At the GGA-PBE level, ordered AlP₀.₅As₀.₅ (#160) (-2% equibiaxial strain in (0001)) shows a calculated band gap of 1.15 eV.

At the GGA-PBE level, ordered CdS₀.₅Se₀.₅ (#156) (+3% equibiaxial strain in (11-20)) shows a volume of 29.0 Å3/atom.